DFT results

Within transition-state theory on optB88-vdW//r2SCAN+rVV10, the reaction [C5H7O2]* + Mo(NtBu)2(NMe2)2 → NMe2* + [C5H7O2]Mo(NtBu)2(NMe2) (Mo(NtBu)2(NMe2)2 = bis(tert-butylimido)bis(dimethylamido)molybdenum) at a full inhibitor layer of acetylacetone (enol) (bound by Hacac + NH2* → C5H7O2* + NH3; 3.4 per nm²) on a-Si3N4 with 4.3 NH2/nm² and 4.3 NH/nm² (1.16 nm² slab cell, gas phase at 10 Pa) (remark: not checked against measurements; crowded by its periodic images; from a constrained structure, not a true saddle; its edge-sharing tetrahedra may be unusually reactive; one patch of a glass that a learned potential made; the final products' energy is unknown; the slab has a lower form; with estimated vibrations) is found to have a log10 of the net rate per site in s⁻¹ at 150 °C, ignoring competing reactions of -59.4, a log10 of the net rate per site in s⁻¹ at 250 °C, ignoring competing reactions of -49.0 and a log10 of the net rate per site in s⁻¹ at 350 °C, ignoring competing reactions of -42.0.
The reaction O-[C3H9Si]* + RuCpEt(CO)2 → O-Ru(C5H5)(CO)2* + [C3H9Si]Et (RuCpEt(CO)2 = dicarbonyl(cyclopentadienyl)(ethyl)ruthenium) at a full inhibitor layer of (dimethylamino)trimethylsilane (bound by SiMe3(NMe2) + H* → SiC3H9* + C2H7N; 2.8 per nm²) on amorphous SiO2 surface with an OH density of 4.1 nm⁻² (1.45 nm² slab cell, gas phase at 10 Pa) was studied in transition-state theory on rev-vdW-DF2//r2SCAN+rVV10 (remark: not checked against measurements; from a constrained structure, not a true saddle; one patch of a glass that a learned potential made; the final products' energy is unknown; the slab has a lower form; with estimated vibrations), where its log10 of the net rate per site in s⁻¹ at 150 °C, ignoring competing reactions equals -43.3, its log10 of the net rate per site in s⁻¹ at 250 °C, ignoring competing reactions equals -35.3 and its log10 of the net rate per site in s⁻¹ at 350 °C, ignoring competing reactions equals -29.8.
The reaction [C5H7N2]* + Ru(tmm)(CO)3 → [C5H7N2]Ru(tmm)(CO)2* + CO (Ru(tmm)(CO)3 = tricarbonyl(trimethylenemethane)ruthenium) at a full inhibitor layer of 1,3-dimethylimidazol-2-ylidene (bound by IMe → C5H7N2* + ½ H2; 3.4 per nm²) on clean Cu(111) (1.48 nm² slab cell, gas phase at 10 Pa) was studied in transition-state theory on r2SCAN+rVV10 (remark: not checked against measurements; from a constrained structure, not a true saddle; the final products' energy is unknown; with estimated vibrations), where its log10 of the net rate per site in s⁻¹ at 150 °C, ignoring competing reactions equals -43.1, its log10 of the net rate per site in s⁻¹ at 250 °C, ignoring competing reactions equals -35.0 and its log10 of the net rate per site in s⁻¹ at 350 °C, ignoring competing reactions equals -29.4.
The reaction Ge2H6 → GeH3* + GeH3* on bare Si(100), with buckled dimers (p(2×2)) (1.18 nm² cell, gas at 10 Pa) was studied in transition-state theory on optB88-vdW//r2SCAN+rVV10 (remark: r2SCAN+rVV10 missed its lab check on sticking probabilities; a lower path may exist; other bonds change too; with estimated vibrations), where its log10 of the net rate per site in s⁻¹ at 150 °C, ignoring competing reactions equals 2.1, its log10 of the net rate per site in s⁻¹ at 250 °C, ignoring competing reactions equals 2.0, its log10 of the net rate per site in s⁻¹ at 350 °C, ignoring competing reactions equals 2.0 and its log10 of the net rate per site in s⁻¹ at 450 °C, ignoring competing reactions equals 2.1.